First-principles data

We ran the RPA on formation and cohesion (on r²SCAN's orbitals) on CsK₂Sb (potassium cesium antimonide) [Fm3̄m, No. 225] and found that its RPA formation energy is -0.539 eV per atom.
We ran DD-r²SCANH with spin-orbit coupling on Cu₂MgSiTe₃S [Cm, No. 8] and found that its computed Eg is 1.7 eV.
We ran HSE06, with r²SCAN's spin-orbit correction on Ba3(AsO4)2 [R-3m] and found that its computed bandgap of the PV cell absorber is 6.27 eV.
We ran DFT-r2SCAN on a (011)-oriented surface of Ca₂NiIrO₆ [P2₁/c, No. 14] and found that its surface energy is 1.2 J m⁻².
When MgVF₅ [C2/c, No. 15] is calculated with r²SCAN+U, the crystallographic density Dx is 3.29 g/cm^3 and the decomposition energy (negative if stable) is 37 meV per atom.
When CaAuSb [P6₃/mmc, No. 194] is calculated with r²SCAN+rVV10, the net magnetization is 0.0 Bohr magnetons per atom.
We ran derived from the RPA on the volume (on r²SCAN's orbitals) on Ca₂Cu₇Al₃ [P2/m, No. 10] and found that its ρ_RPA is 5.23 g/cm^3.
We ran r²SCAN+rVV10 on SrFeC [P4/nmm, No. 129] and found that its volume per atom is 18 Å3/atom.